First-principles data

With HSE06, we obtain for Zr2N(10-10) (space group #164) (8.5 Å film) (remark: doubtful: it includes the strain energy of another functional's geometry) a surface energy of 2.46 J/m2.